Simulation summary

bare monoclinic HfO2(-111), surface Hf atom (bonded to 6 O, and to Cl of the adsorbate; 1.1 Å below the adsorbate-free surface's top heavy atom; one of 2 alike) beside intact adsorbed AlCl3, coverage 0.76 per nm² / r2SCAN ΔSCF on r2SCAN+rVV10 geometries (remark: its lab check passed, but had no case like this; its calibration, in a metal, may not carry over; less sure for a transition metal in a compound) / Hf 4f7/2 binding energy (referenced to the vacuum level of the adsorbate-free surface, calibrated to one measured line): 21.77 eV
gaseous AlClBr2, name: dibromochloroaluminium / binary-encounter-Bethe (BEB) theory on G0W0 levels//ωB97X-D3(BJ) (remark: not checked against measurements) / incident electron energy at maximum ionization cross section: 62 eV
fluorine-doped cubic SrTiO3 (space group Pm-3m), 1.23% O-site substitution, 6.2×10²⁰ cm⁻³, periodic array of neutral dopants, at the undoped r2SCAN lattice, no spin-orbit coupling / TASK on r2SCAN geometries (remark: not checked against measurements; forms that distort the whole host were lower) / cell volume times rms matrix element of the dopant potential between conduction states separated by 0.54 Å⁻¹ and lying 0.04 eV from the band edge: 3 eV Å³
aqueous cleavage of the Si-C bond of Si(OH)2F-CH2SiH3 (a cluster model of SiC or SiCO) by F⁻ with NH4⁺, 3 further explicit waters, etchant at 1 mol/L, its parts already together, associative path / PBE0-D3(BJ)/SMD//B3LYP-D4 (remark: this method missed its lab check) / Gibbs energy change ΔG for forming the prereaction complex from the separated reactants at 25 °C: 1.3 kJ mol⁻¹ / activation free energy from the separated reactants to the first transition state (Si–F bond formation) at 25 °C: 32.4 kJ mol⁻¹ / ΔG(INT) vs. separated reactants (adduct, 25 °C): 18.5 kJ mol⁻¹ / Gibbs energy at 25 °C of the second transition state, where the Si–C bond is cleaved and hydrogen is transferred, referenced to infinitely separated reactants: 144.3 kJ mol⁻¹ / relative free energy of the product complex (PC) at 25 °C, with the sum of the isolated reactants set to zero: -67.1 kJ mol⁻¹
β-ZrF4(100), ligand transfer F* + HCOOH → HCOO* + HF, which hands HCOO to a top Zr atom (originally bonded to 6 F), 1.54 nm² cell / r2SCAN+rVV10 (remark: this method missed its lab check on barriers; the saddle may be that of another motion) / activation energy Ea, referenced to the adsorbed state: 1.29 eV / transition state energy with respect to the separated reactants: -0.29 eV / reverse reaction barrier with the products still adsorbed: 0.04 eV
tetragonal O3SrTi [I4/mcm, #140], Tc substitutional on Ti (Tc_{Ti}), charge -1, spin 1, about C2h symmetry, nucleus: O with 1 Ti at 1.87 Å, 1 Tc at 2.01 Å and 2 Sr at 2.70 to 2.71 Å, 2.01 Å from the atom with the most spin, mean of 2 alike / hybrid DFT (HSE06) (remark: some of the distortion may be the host's own) / ¹⁷O A_iso: 0.03 MHz / A_dip(¹⁷O) (A∥ = A_iso + 2A_dip): 2.34 MHz / ¹⁷O nuclear quadrupole coupling e²Qq/h: -2.03 MHz / EFG asymmetry parameter η: 0.16 / Voronoi atomic spin population ρ: 0.057 electrons / l = 1 component of the spin population in the atom's PAW sphere: 0.032 electrons
Si-doped α-Ga2O3 (R-3c) with 6.25% of the Ga sites substituted (2.6×10²¹ cm⁻³), periodic array of neutral dopants, at the undoped r2SCAN lattice, no spin-orbit coupling / LAK on r2SCAN geometries (remark: the same calculation in HSE06 missed its lab check) / computed energy gap change due to doping, between the band edges of host character: -0.137 eV
amorphous indium gallium zinc oxide with an atomic ratio of In:Ga:Zn = 2:3:1, O atom (neighbours Ga at 1.91 Å (which has 4 O), In at 2.10 Å (5 O), In at 2.17 Å (6 O), Zn at 2.19 Å (5 O); 2.64 Å from the defect) at an O vacancy holding one H (charge -1; as H on metal; the missing O was bonded to 1 In, 2 Ga and 1 Zn; nearest metals Ga at 1.6 Å, Ga at 1.8 Å, Zn at 2.5 Å, In at 2.8 Å and Ga at 3.3 Å) / DFT (r2SCAN) (remark: not checked against measurements; a learned potential made the glass; metals trap two of the electrons, and in HSE06 such forms are almost never as stable as charge +1; without the cell's charged background, about 0.2 eV higher per unit of positive charge; with the core hole its sign may differ) / O 1s XPS binding energy shift (initial-state approximation) referenced to the mean of all O sites in the defect-free film: -0.82 eV / O 1s BE shift (initial state only, same atom, defective minus pristine): -1.09 eV
bare Ru(0001), band of the up-and-down vibration of H bonded to three Ru (one mode per cell) at the reacting site after the step Me* → CH2* + H* (earlier: Me is adsorbed alone), 1.0 nm² cell / DFT-PBEsol (remark: such values missed their lab check in r2SCAN+rVV10; the product may have lower forms) / harmonic vibrational frequency: 1193 cm^-1
hafnon (HfO4Si), vacancy–Ti defect pair (V_{O}–Ti_{Hf}), charge -1, spin 1/2, about Cs symmetry, nucleus: Ti with 7 O at 2.11 to 2.27 Å, part of the defect and with the most spin / hybrid DFT (HSE06) / Voronoi atomic spin population ρ: 0.951 electrons / site-projected net spin of s character (PAW sphere): 0.005 electrons / l = 1 component of the spin population in the atom's PAW sphere: 0.006 electrons / d-projected spin magnetization within the atom's PAW sphere: 0.905 electrons
amorphous indium gallium zinc oxide with an atomic ratio of In:Ga:Zn = 10:1:1, In atom (bonded to 6 O; 3.82 Å from the defect) at an O vacancy holding one H (charge +1; as H on metal; the missing O was bonded to 1 In, 1 Ga and 1 Zn; nearest metals Ga at 1.8 Å, Zn at 2.0 Å, In at 2.2 Å, In at 3.3 Å and In at 3.7 Å) / LAK on r2SCAN geometries (remark: such values missed their lab check, which had only other elements; a learned potential made the glass; the structure isn't a minimum in HSE06) / ¹¹⁵In quadrupolar coupling constant C_Q: 283 MHz
the aqueous cleavage of the Zr-O bond of Zr(OH)3-OSi(OH)3 (a cluster model of a silicate of Zr) by H2O2 (keeping its O-O bond), 3 further explicit waters, etchant at 1 mol/L, a path on which the metal first binds the new group / r2SCAN-D4/SMD//B3LYP-D4 (remark: this method missed its lab check; the change with temperature is unreliable; the metal has fewer neighbors than in many solids, so may react far more easily than its film; the metal may hold too few waters; ωB97M-V's barriers on metals are below measured ones; forms with a further bridge, which can be much lower, were left out) / lg(k/s⁻¹) per bond from Eyring theory at 80 °C and c(etchant) = 1 mol/L: 5.5
hexagonal GaN, Si–Sc defect pair (Si_{Ga}–Sc_{Ga}), charge +1, C1 symmetry, local vibrational mode: the 5th highest of 7, in a phonon gap / DFT (r2SCAN) (remark: its lab check passed, but had no case like this) / harmonic frequency: 412 cm^-1 / harmonic wavenumber for ²⁸Si → ³⁰Si isotopic substitution at the Si atom of the defect: 406 cm^-1
Al2La [Fd-3m, #227], vacancy–N defect pair (V_{Al}–N_{i}) / DFT (r2SCAN) (remark: not checked against measurements) / formation energy relative to the most stable N site in the extreme Al-rich limit, where a native defect has zero formation energy: 1.89 eV / formation energy relative to the most stable N site in the extreme La-rich limit, where a native defect has zero formation energy: 0.57 eV / relative formation energy of N (most stable site = 0) at chemical potentials midway between the two limits: 1.23 eV
diamond cubic Si [Fd-3m], Ga on Si's site next to Pt on Si's site, in its lowest form at each charge / DFT (r2SCAN) / relaxation volume of the defect with charge 0: 1.8 Å³ / min. slope of formation energy vs. (001) biaxial tensile strain across orientational variants of the defect, charge 0: -54 meV/% / largest (most positive or least negative) strain derivative of the formation energy among defect orientations, (001) biaxial tension, q = 0: 6 meV/% / strain derivative of the defect formation energy for uniaxial stress along [110] (tensile strain positive), charge state 0, minimum over defect orientations: -75 meV/% / strain sensitivity of the defect formation energy under [110] uniaxial tensile stress, signed maximum over orientations (q = 0): 24 meV/%
a-LaAlO3, one Kr atom, at one cell's bottleneck, in a ring of 1 Al, 4 La and 5 O atoms, centred 1.32 Å from the nearest atom of the undisturbed glass, closest contact Kr to O 2.73 Å / r2SCAN+rVV10 (remark: not checked against measurements; a learned potential made the glass; bonds of the glass change; a lower path may be missing) / ETS − E_gas for permeation (TS: highest point of the easiest path through the glass, gas: free-gas reference state): 4.78 eV / ZPVE contribution to the permeation energy barrier: 0.02 eV
Mo(PhMe)2 adsorbed on Mo(110) precovered with 9.1 CO per nm², 1.75 nm² cell / r2SCAN+rVV10//rev-vdW-DF2 (remark: the same calculation in rev-vdW-DF2 missed its lab check on clean surfaces) / adsorption energy ΔE_ads (exothermic negative): -2.26 eV / ΔΔE_ads vs. clean surface (positive = weaker binding): 0.08 eV
monolayer GaSe on a polar monolayer of α-In2Se3-type Ga2Se3, 1×1 on 1×1 cells, the polar layer strained to fit, as the polar layer's dipole switches from away from GaSe to toward it / rev-vdW-DF2 (remark: not checked against measurements; sensitive to the choice of valence shells) / energy difference per unit area (final minus initial): 1.07 meV/Å²
amorphous Ga-Zn oxide (Ga:Zn = 2:1), H atom (neighbours Ga at 1.67 Å (which has 3 O), Ga at 1.73 Å (3 O); nearest O at 2.53 and 2.65 Å; H at 2.05 Å) at an O vacancy holding two H (charge 0; as two H on metals; the missing O was bonded to 3 Ga; nearest metals Ga at 1.8 Å, Ga at 2.1 Å, Ga at 2.2 Å, Zn at 3.4 Å and Ga at 3.5 Å) / DFT (r2SCAN) (remark: such values missed their lab check, which had only other elements; a learned potential made the glass) / ²H C_Q: 0.094 MHz / EFG asymmetry parameter η: 0.04
the third intermediate in the aqueous cleavage of the Si-N bond of Si(NH2)F2-NHSiH3 (a cluster model of silicon nitride) by HF with HCl, 3 further explicit waters, etchant at 1 mol/L, its parts already together, associative path; at this point: adduct / ωB97M-V/SMD//B3LYP-D4 / Si(central)–N(leaving) Wiberg index: 0.48 / net atomic charge of the silicon centre from intrinsic atomic orbitals: 1.93 e / IAO-derived partial atomic charge on the N being displaced: -0.93 e / Si-O Wiberg bond order (new bond): 0.45
zincblende GeSi, Ag substitutional on Si (Ag_{Si}), an ordered alloy, charge -1, spin 1, about C3v symmetry / PBEsol on HSE06 geometries (remark: the ground state is unsure) / net unpaired spin on all silver atoms combined: 0.25 electrons / net unpaired spin on all germanium atoms combined: 1.11 electrons / net unpaired spin on all silicon atoms combined: 0.64 electrons
wurtzite GaN co-doped with Zn (16.7% of cation sites) and Ti (16.7% of cation sites), (0001) film at -2% biaxial strain, one quasi-random Ga32Zn8Ti8N48 cell, uniform polarization reversal through the layered hexagonal structure / DFT (r2SCAN) (remark: the same calculation in r2SCAN+rVV10 missed its lab check; real films switch at far lower fields) / theoretical intrinsic coercivity from the steepest slope of the polarization-reversal path, forward: 40.7 MV/cm / Ec,int from the path's maximum slope, backward direction: 39.9 MV/cm
4H-CSi [P63mc, #186], complex formed by a vanadium substitutional on Si and a Mg substitutional on Si, 4H polytype, charge -2, spin 1/2, on the quasi-cubic site of Si and the quasi-cubic site of Si, about C1 symmetry, nucleus: Si with 4 C at 1.81 to 1.90 Å, 3.1 Å from the atom with the most spin / hybrid DFT (HSE06) / Voronoi atomic spin population ρ: 0.006 electrons / site-projected net spin of s character (PAW sphere): 0.003 electrons / l = 1 component of the spin population in the atom's PAW sphere: 0.005 electrons / d-projected spin magnetization within the atom's PAW sphere: -0.002 electrons
intermediate of the gas-phase oxidative addition Rh(MeCp) + PH3 → RhH(MeCp)(PH2), triplet, with both the old and the new bonds / ωB97X-D3(BJ) / entropy change from the isolated reactants at 298 K and 1 bar: -145.1 J/(mol K) / Hirshfeld charge of the first reactant fragment: 0.05 e / net unpaired spin population on the atoms from the first reactant: 1.68
hydroxylated α-Al2O3(0001), with 15.3 bridging OH per nm², band of the antisymmetric deformation of CH3 bonded to Si (mixed with the antisymmetric deformation of CH3 bonded to N; 4 modes per cell) at the reacting site before the step O-H* + O-SiMe2(NMe2)* → (O)2SiMe2* + HNMe2 (earlier: SiMe2(NMe2)2 binds at O-H and loses NMe2 as HNMe2), 1.4 nm² cell / rev-vdW-DF2 (remark: not checked against measurements) / absolute IR intensity A per cell (E-field perpendicular to the surface): 0.1 km/mol
SiH3 adsorbed on Si-terminated IrSi(011) (axes b < a < c) precovered with 5.1 F per nm², 1.57 nm² cell / r2SCAN+rVV10//rev-vdW-DF2 (remark: the same calculation in rev-vdW-DF2 missed its lab check on clean surfaces) / formation energy w.r.t. SiH4(g) + H2(g): -1.84 eV
Ge(111) with a single hydrogen atom chemisorbed on each first-layer germanium atom, etch step (*Ge)SiCl3 → *GeCl + SiCl2(g) (SiCl2 leaving), 1.25 nm² cell / r2SCAN+rVV10 / zero-point contribution to the reaction energy, to separated products: -0.06 eV
amorphous indium-gallium oxide (3:1 In:Ga), Ga atom (bonded to 4 O; 2.90 Å from the defect) at interstitial H (charge -1; as H on metal; nearest metals Ga at 1.6 Å, Ga at 2.9 Å, In at 2.9 Å, In at 3.0 Å and Ga at 3.2 Å) / HSE06 on r2SCAN geometries (remark: such values missed their lab check; a learned potential made the glass; usually not the lowest form at this charge) / ⁷¹Ga C_Q: 16.1 MHz
wurtzite BeO, Ce substitutional on Be (Ce_{Be}) / DFT (r2SCAN) (remark: may be far off, from a poor partition) / Bader charge on Ce for defect charge state q = +2: 2.31 e / Bader charge on Ce for defect charge state q = +1: 1.98 e / Bader charge on Ce for defect charge state q = 0: 1.48 e / Bader charge on Ce for defect charge state q = -1: 0.99 e / Bader charge on Ce for defect charge state q = -2: 1.05 e / Bader charge on Ce for defect charge state q = -3: 0.99 e
CH4/GaAs(100)-(2×2), As dimers with one H apiece, coverage 0.78 per nm², intact / r2SCAN+rVV10 / adsorbate charge state from Bader charge analysis (net charge, electron gain negative): -0.02 e / E_vac(after adsorption) − E_vac(before adsorption): -0.06 eV
quartz-type GeO2, Ca interstitial (Ca_{i}), in the lowest form on its migration path / DFT (r2SCAN) (remark: not checked against measurements) / V_rel (q = +2, EF = VBM): 18.5 Å³ / relaxation volume in charge state +2 with the Fermi level at the conduction band minimum: 31.9 Å³
clean cubic TaN(100) in a distorted geometry, C atom (bonded to 2 H and 2 C; 2.9 Å above the adsorbate-free surface's top heavy atom) of intact adsorbed Ru(EtCp)2, coverage 0.65 per nm² / r2SCAN ΔSCF on r2SCAN+rVV10 geometries (remark: not checked against measurements; the thin slab distorts; the surface is metastable, as it has a lower form; a lower magnetic state wasn't used; partly dissociated, with a bond stretched by over 18%; the slab is probably too thin, so it may be 0.4 eV off; a bond of the surface opens) / core-level C 1s binding-energy shift (relative to C bonded to 2 H and 2 C in gaseous Ru(EtCp)2, after adding the adsorbate-free surface's work function): -1.62 eV / initial-state part of the C 1s shift (relative to C bonded to 2 H and 2 C in gaseous Ru(EtCp)2, after adding the adsorbate-free surface's work function): 0.19 eV / final-state (screening) part of the C 1s shift (relative to C bonded to 2 H and 2 C in gaseous Ru(EtCp)2, after adding the adsorbate-free surface's work function): -1.81 eV